r²SCAN gives cleavage along the (100) plane of InP [F-43m] (cleaved between atomic layers 1.48 Å apart, one surface P-terminated and the other In-terminated) a broken-bond density of 11.5 per nm² and a longitudinal stiffness coefficient C_nnnn along the plane normal n of 98 GPa.
r²SCAN predicts that cleavage along the (111) plane of MgO [Fm-3m] (cleaved between atomic layers 1.21 Å apart, one surface O-terminated and the other Mg-terminated) has a broken-bond density of 39.4 per nm² and a longitudinal stiffness coefficient C_nnnn along the plane normal n of 383 GPa.